Task: estimate the rVV10 result for a sheet of Pd3NiSe8 (space group C2/m) (1 layer).
Answer: ΔH_f -0.09 eV atom⁻¹